{"formula": "TiNbAlC", "sg": "P-3m1", "case": "Zr substituting for Nb, 25% Zr", "xc": "r2SCAN", "density of electronic states g(E) within roughly 0.4 eV on either side of the Fermi level [states/eV per atom]": 0.331}